* tungsten disulphide, free-standing 2D crystal, uniaxial Δa/a_0 = +6%, with a the shortest lattice vector: MACE-MPA-0 (machine-learned potential) ΔE vs. the undeformed cell 25.72 meV per atom, in-plane uniaxial stress (+ tensile, − compressive) 4.268 N/m
* FeSi-type ruthenium monosilicide (P213, cubic), +1.5% biaxial strain in (110), no Poisson relaxation: RPBE ΔE vs. the undeformed cell 8.471 meV per atom, avg. in-plane stress (+ = tension) 6.539 GPa